## 4H-SiC, H_i defect, 4H polytype, charge 0, spin 1/2, about C3v symmetry, nucleus: C with 4 Si at 1.88 to 1.89 Å, 2.31 Å from the atom with the most spin, mean of 3 alike
hybrid DFT (HSE06) results
remark: this charge is never the stable one
carbon-13 contact hyperfine coupling: 17.5 MHz
dipolar ¹³C hyperfine coupling constant T (A∥ = a_iso + 2T): 4.18 MHz
net spin within the atom's Voronoi cell: 0.037 electrons
Ns↑ − Ns↓ in the atom's PAW sphere: 0.003 electrons
p-projected spin magnetization within the atom's PAW sphere: 0.019 electrons